First-principles data

* La2AgCu(110) surface in P4/mmm, #123, 7.9 Å film: HSE06 calculated bandgap energy 0.0 eV
* NbN(110) surface in I4_1md, #109, 6.1 Å film: LDA (remark: doubtful: the gap is so narrow that the bands may be crossed or inverted) calculated bandgap energy 0.1 eV; vs measured: bulk NbN (phase not stated): band gap 0 eV (a metal, no gap)
* TaMoNiAl(110) surface in F-43m, #216, 6.5 Å film: HSE06 calculated bandgap energy 0.0 eV
* MgMoN2 in P63/mmc, (11-20) surface, 4.3 Å film: HSE06 calculated bandgap energy 0.5 eV
* Fe3Co2NiGe3 in Amm2, #38: HSE12 calculated bandgap energy 0.0 eV
* Nb2CrRu in P4/mmm, #123: mBEEF calculated bandgap energy 0.0 eV
* BaNiSi(001) surface in Cmce, #64, 7.5 Å film: GGA-PBEsol calculated bandgap energy 0.0 eV
* TiIr in Cmcm, (010) surface, 4.1 Å film: HSE06 calculated bandgap energy 0.0 eV; vs measured: bulk TiIr (phase not stated): band gap 0 eV (a metal, no gap)